compound  symmetry  case  functional  remark  result
NH3-assisted oxidation by H2O2 in water of the Si-Ge bond in a Si(GeH3)3-GeH3 cluster representing SiGe  -  3 extra explicit H2O, preassociated etchant at 1 mol/L, multistep oxidation  ωB97M-V/C-PCM//B3LYP-D4  this method missed its lab check; ωB97M-V's barriers for Ge and SiGe are far above those from measured etch rates  Gibbs energy barrier at 25 °C (largest rise from the reactants or any minimum reached first) 99.7 kJ/mol; log10 of the Eyring rate per bond in s⁻¹ (25 °C, 1 mol/L of preassociated etchant) -4.7
rutile GeO2  P42/mnm  As on Ge's site next to N on O's site, in its lowest form at each charge  r2SCAN  the supercell may bias an open shell's anisotropy; not checked against measurements  lowest principal value of the elastic dipole (positive if it expands the crystal) (charge +1, Fermi level at the valence band top) -1.5 eV; middle principal value of the elastic dipole (positive if it expands the crystal) (charge +1, Fermi level at the valence band top) 2.1 eV; highest principal value of the elastic dipole (positive if it expands the crystal) (charge +1, Fermi level at the valence band top) 5.1 eV
fluorinated anatase TiO2(101), with 5.2 terminal F and 5.2 bridging F per nm², after adsorbing 6.9 HF per nm²  -  1.16 nm^2 surface supercell  r²SCAN+rVV10  a rebuilt layer, which a real surface needn't reach; from a provisional projection  mean ICOHP of the intact back bonds to F, O before the modification (surface Ti bonded to 1 F of the added atoms) -4.16 eV; mean ICOHP of the intact back bonds to F, O after the modification (surface Ti bonded to 1 F of the added atoms) -4.43 eV
zinc-blende GaAs  F-43m  As on Ga's site next to O on As's site, charge -1  r2SCAN  -  Bader charge of Ga (one atom 5.7 Å from the defect's centre) 0.64 e
near-interface oxygen vacancy in a-La2O3/a-HfO2  -  2.3 Å deep in amorphous La2O3 measured from interface 1, site bonded to 4 La atoms, Fermi level at its own VBM, O2 molecules as reservoir  r2SCAN  one site in one model; includes a wider rearrangement of the stack; a lower structure may be missing; not checked against measurements  formation energy (charge +2) -0.03 eV
a shorted capacitor of tetragonal (P4mm) PbTiO3 (001) between RuO2-ended SrRuO3(001) electrodes  -  17 cation planes thick, ending in PbO, cubic perovskite SrRuO3 strained to fit the film, abrupt single-domain model, with Ca in place of all the outermost cations at its top interface, at the top electrode  TASK on r²SCAN+rVV10 geometries  the same calculation in r2SCAN+rVV10 missed its lab check; sensitive to spin; a band edge is near the Fermi level in r2SCAN+rVV10, so carriers may spill into the film; includes any change in the interface's bonding  change in the electron barrier on polarization switching (pointing away from the electrode minus toward it) 1.72 eV
Al1 Os1  Pm-3m  scandium impurity atoms dissolved, chemical-potential range limited by precipitation of the pure elements or by vacancies forming spontaneously, without other compounds as competing phases  optB86b-vdW on r²SCAN geometries  the same calculation in r2SCAN missed its lab check; this route is in doubt  equilibrium activation energy of diffusion by Os vacancies, from its most stable site (Os-rich) 4.71 eV; equilibrium activation energy of diffusion by Al vacancies, from its most stable site (Os-rich) 5.81 eV; equilibrium activation energy of diffusion by Os vacancies, from its most stable site (Al-rich) 3.25 eV; equilibrium activation energy of diffusion by Al vacancies, from its most stable site (Al-rich) 7.29 eV
two-step thermal ALD of Rh on Rh(100), with a [RhCl(PF3)2]2 dose followed by an Al(CH3)3 dose  -  doses: 10 Pa for 2 s then 100 Pa for 10 s, with 5 s purges  a mean-field microkinetic model on RPBE//rev-vdW-DF2 (worse than guessing on published processes)  this model missed its lab check; saturation is unsure, as dense layers rebuild the surface; no growth of Rh, with solid C favoured; that may be false, as this functional puts deposition too far uphill  net Rh growth per cycle (100 °C) 0.00 atoms/nm²; net Rh growth per cycle (200 °C) 0.00 atoms/nm²; net Rh growth per cycle (300 °C) 0.00 atoms/nm²; net Rh growth per cycle (400 °C) 0.00 atoms/nm²